RPBE//rev-vdW-DF2 run on step with initial state cyclo[CCCCH(O)CH]* and final state CCHCH(O)CC* on Ru (101̄5) (remark: not checked against measurements) finished: reaction energy for separately adsorbed reactants and products = -0.62 eV
r2SCAN+rVV10//rev-vdW-DF2 run on elementary step CH₂CO* + * → CH₂* + CO* on Mo(321) (remark: not checked against measurements) finished: reaction energy for separately adsorbed reactants and products = -0.08 eV
r2SCAN+rVV10 run on amorphous SiO₂ with 4.1×10¹⁴ OH/cm², reaction O-H* + AlEt3 → O-AlEt2* + C2H6 (AlEt3 = triethylaluminium), surface cell area 1.45 nm² (remark: not checked against measurements; one patch of a glass that a learned potential made; the slab has a lower form) finished: energy of the adsorbed products relative to the separated reactants = -2.95 eV, reaction energy from the separated reactants to the separated products = -2.68 eV, desorption energy of the gaseous by-product = 0.27 eV